DFT results

compound; system; theory; remark; result
a Si dangling bond (backed by three N) near the interface of Si3N4 on the polar faces of Al0.25Ga0.75N; 5.1 Å into the amorphous Si3N4 from interface 2, the N face, (000-1), of Al0.25Ga0.75N against Si3N4, total charge 0, reaction: Si-H + HF → Si-F + H2; r2SCAN+rVV10; "one path at one site in one model; not checked against measurements"; "forward barrier 1.68 eV; reverse barrier 0.69 eV; reaction energy (final less initial state) 1.00 eV"
a regular Si-O bond near the interface of amorphous SiO2 on amorphous InGaZnO4; 0.1 Å into the amorphous InGaZnO4 from interface 2, total charge 0, reaction: Si-O + HF → Si-F + H-O; RPBE; "one path at one site in one model; may include a change elsewhere in the stack; not checked against measurements"; "forward barrier 1.24 eV; reverse barrier 1.03 eV; reaction energy (final less initial state) 0.21 eV"
near-interface V_O at Si(001)/SiO2, interface model 2; 5.0 Å into the amorphous SiO2 from interface 1, total charge +1, reaction: Si-H-Si → Si-Si + H on a nearby anion; r²SCAN; "one path at one site in one model; not checked against measurements"; forward barrier 2.44 eV
V_O defect in the interface region of a-Al2O3 on a-InGa3Zn2O8; 5.2 Å into the amorphous Al2O3 from interface 1, total charge +1, reaction: H in the O vacancy → the vacancy + H on a nearby anion; HISS; "one path at one site in one model; not checked against measurements"; "forward barrier 2.67 eV; reverse barrier 0.13 eV; reaction energy (final less initial state) 2.54 eV"
a Ge dangling bond (backed by two Ge and one O) near the interface of Al2O3 on Ge(001); 0.9 Å into the Ge from interface 1, the upper (001) face of Ge against Al2O3, total charge +1, reaction: Ge-H + H in a bond of the channel → bare Ge + H2; HSE; "one path at one site in one model; the bonds that change differ from those named; not checked against measurements"; forward barrier 0.92 eV
a regular Si-Si bond near the interface of SiO2 on Si0.75Ge0.25(001) strained to Si; 1.6 Å into the Si0.75Ge0.25 from interface 1, total charge 0, reaction: Si-Si + HCl → Si-Cl + H-Si; HISS; "one path at one site in one model; more than one step, with one saddle converged; not checked against measurements"; "forward barrier 1.65 eV; reverse barrier 1.17 eV"
V_O defect in the interface region of a-ZrO2 on a-SiO2; 1.2 Å into the amorphous ZrO2 from interface 1, total charge +1, reaction: H in the O vacancy → the vacancy + H on a nearby anion; HSE; "one path at one site in one model; an end point may not be fully relaxed; more than one step, with one saddle converged; not checked against measurements"; forward barrier 2.65 eV
V_O defect in the interface region of a-Al2O3 on a-InGaZnO4; 0.4 Å into the amorphous Al2O3 from interface 2, total charge 0, reaction: the O vacancy + H2 → 2 H on its cations; r2SCAN+rVV10; "one path at one site in one model; the H2 is bound to the site; the start is hardly a minimum; not checked against measurements"; "forward barrier 0.01 eV; reaction energy (final less initial state) -0.98 eV"